First-principles data

formula; case; theory; remark; kinetic energy of the scattered O [eV]; kinetic energy of reflected oxygen normalised to its impact energy (E/E0) [%]; exit angle of the scattered O from the surface normal [°]; change in flight direction of the O projectile on reflection [°]
clean Cu(111) surface; one impact of a neutral 25 eV O atom, incident perpendicular to a 0 K slab, targeted 0.1 Å from the uppermost Cu atom, undeflected path passing 0.10 Å from a top Cu atom and 1.36 Å from one 2.1 Å below the top; r2SCAN molecular dynamics; "not checked against measurements; one trajectory, not a mean"; 9.02; 36.1; 21; 159